Computed values

crystal, space group, functional, ΔH_f [eV per atom]
Ga3PAs2, No. 119, PBE+D3(BJ), -0.32